Calculated properties

FrYS2 (space group R-3m) was studied in r²SCAN+rVV10, where its atomic volume equals 29 Å^3/atom.